Simulation summary

Compound & Symmetry & Case & Functional & Remark & Result \\
\hline
ordered Ge0.25Si0.75O2 & #143 & - & DFT (r2SCAN) & - & m_e* 0.61 m_e \\
TiTaN2 & #141 & - & PET-OMAD-S (machine-learned potential) & - & E_f -1.56 eV per atom \\
PtSnS2Se2 & #156 & - & GW (G0W0 from PBE) & - & calculated lowest direct bandgap 1.522 eV \\
PtCuOSe & #160 & - & PET-OMat-S (machine-learned potential) & - & C44 54.22 GPa; polycrystalline Poisson's ratio ν (Hill average) 0.359; isotropic aggregate V_P 4.088 km s⁻¹; transverse elastic wave velocity in the polycrystal 1.915 km s⁻¹; θ_D from the mean sound velocity 262.1 K \\
NbWMo2 & #6 & +2% biaxial strain in the (001) plane & DFT-PBEsol & - & length of lattice vector a 5.586 Å; lattice constant b 4.570 Å; unit-cell parameter c 5.405 Å; theoretical density 11.98 g/cc; average nearest-neighbor distance 2.693 Å; shortest Mo–neighbor distance in the first coordination shell 2.692 Å \\
tetragonal tin monophosphide & - & - & DFT-PBEsol & - & E_f -0.08 eV per atom \\
WMoS3Se & P3m1 & -3% biaxial strain in the (0001) plane & MACE-MPA-0+D3(BJ) (machine-learned potential) & - & strain energy 33.80 meV per atom; mean in-plane normal stress in the tension-positive convention -10.46 GPa \\
TiNb2CN2 & P3m1 & - & SevenNet-l3i5 (machine-learned potential) & - & min. optical phonon freq. at Γ (imag. as negative) 103.2 1/cm \\
Ag6S2HCl & #5 & - & PBE+D4 & doubtful: it includes the strain energy of another functional's geometry & E_f -0.09 eV per atom \\
Cd3Zn3C2Te2 & #35 & +1.2% biaxial strain in the (001) plane & DFT-PBE & doubtful & D(E) averaged from about 0.2 eV below to about 0.2 eV above E_F 0.225 states/eV per atom \\
silver zinc tin sulfide & #121 & - & PBE+rVV10L & doubtful: it includes the strain energy of another functional's geometry & relative energy E_rel (reference: Pmn21 structure) 6.53 meV per atom \\
ordered Ge0.625Si0.375 & #160 & +2.25% uniaxial strain along [0001] & GFN1-xTB (tight binding) & doubtful: the gap is so narrow that the bands may be inverted & hole effective mass (harmonic mean over directions) 0.137 m_e \\
InCu3O2 & #51 & - & revPBE & - & D(E) averaged from about 0.4 eV below to about 0.4 eV above E_F 0.154 states/eV per atom \\
Sn2SSe & Pmn21 & +3% biaxial strain in the (010) plane, other dimensions held & rev-vdW-DF2 & - & average nearest-neighbor distance 2.712 Å; shortest S–neighbor distance in the first coordination shell 2.638 Å; maximum first-shell S–neighbour separation r_max 2.733 Å \\
LaCo2Si & R-3m & - & PET-OMat-S (machine-learned potential) & - & incompressibility 80 GPa \\
silica & #33 & -0.75% uniaxial strain along [001] & DFT-PBE & - & strain energy 0.213 meV per atom; uniaxial tensile stress (negative in compression) -0.526 GPa \\
nickel chloride & - & 2D slab & PW91+U & - & min. optical phonon freq. at Γ (imag. as negative) 153.9 1/cm \\
Mn2FeNi & #123 & +1% biaxial strain in the (100) plane & DFT-PBEsol & doubtful & D(E) averaged from about 0.2 eV below to about 0.2 eV above E_F 1.394 states/eV per atom; avg. Fermi velocity v_F 2.611 10⁵ m/s; strain energy 2.718 meV per atom; mean in-plane normal stress in the tension-positive convention 4.154 GPa \\
GdNaInHg & #129 & - & PET-OMat-S (machine-learned potential) & - & shear modulus (VRH average) 18.54 GPa; E_VRH 47.85 GPa; C11 66.84 GPa; C12 15.87 GPa; C13 31.41 GPa; C33 50.86 GPa \\
CoAg3 & #65 & - & PW91 & - & net magnetization 0.42 μB/atom \\
MoSiAs & P4/nmm & - & DFT-PBE & - & theoretical density 7.076 g/cc; average nearest-neighbor distance 2.570 Å; length of lattice vector a 3.467 Å; unit-cell parameter c 7.769 Å; mean distance between the molybdenum site and the 9 closest atoms 2.656 Å \\
CrMoN2 & #164 & +2% biaxial strain in the (0001) plane, other dimensions held & DFT-PBEsol & - & D(E) averaged from about 0.2 eV below to about 0.2 eV above E_F 0.693 states/eV per atom; avg. Fermi velocity v_F 4.236 10⁵ m/s; strain energy 17.32 meV per atom; mean in-plane normal stress in the tension-positive convention 15.14 GPa \\
zinc blende aluminum phosphide & - & +2.25% biaxial strain in the (001) plane, other dimensions held & DFT-PBE & - & average nearest-neighbor distance 2.420 Å; shortest Al–neighbor distance in the first coordination shell 2.420 Å; maximum first-shell Al–neighbour separation r_max 2.420 Å \\
MnZnGe & #11 & - & DFT-PBE & - & length of lattice vector a 5.661 Å; lattice constant b 3.597 Å; unit-cell parameter c 8.448 Å; lattice angle β of the conventional cell 90.10 deg \\